Computed values

crystal	symmetry	case	functional	energy relative to the unstrained cell [meV/atom]	mean in-plane stress, positive in tension [GPa]
Mo₂S₂SeTe	P3m1	(0001) biaxial strain, ε = -1%	DFT-LDA	3.077	-2.525